Simulation summary

Compound; Space group; Case; Theory; Theoretical electronic band gap [eV]
NiO6Sc2Si; No. 148; -; SCAN; 3.4
Cl3MgRb; No. 221; biaxially strained by +1% in the (110) plane; DD-r2SCANH; 7.8